Calculated properties

| Compound | Symmetry | System | Theory | Remark | m_e* [mₑ] |
|---|---|---|---|---|---|
| Mg3 Pb1 S2 Se2 | Cmmm | - | PBEsol | doubtful | 0.20 |
| Al1 B2 N3 | Cmc2₁ | - | r2SCAN | - | 0.84 |
| Cl2 K1 Na1 | P3̄m1 | biaxially strained by +1.5% in the (0001) plane | PBEsol | - | 0.42 |
| CdZnSe2 | P3m1 | on the lattice of CdZnS2 | PBE | - | 0.09 |
| RbLiNb2O6 | R32 | - | PBE | - | 0.48 |
| Ga5PAs4 | R3m | -1% biaxial strain in the (0001) plane | PBE | - | 0.03 |
| Ag1 Br2 Cu1 | P3m1 | biaxially strained by +1% in the (0001) plane | GFN1-xTB (tight binding) | - | 0.52 |
| Ba2 O6 Ti1 Zr1 | Fm3̄m | - | r2SCAN | - | 0.66 |
| SnSiO4 | Pc | +3% uniaxial strain along [010] | PBEsol | - | 0.59 |
| MgTe | Fm-3m | - | AM05 | - | 0.21 |
| Al2 As3 In1 | P3m1 | - | PBE+D3 | - | 0.07 |
| Mg2 O6 Sn1 Zr1 | P4/mmm | - | LDA (VWN) | - | 0.24 |